Calculated properties

WC run on SrAg2S2 [P-3m1, no. 164] finished: E_f = -0.9 eV per atom
MS-PBEl run on Be2Hg2STe3 [Pmm2, no. 25] finished: E_f = -0.3 eV per atom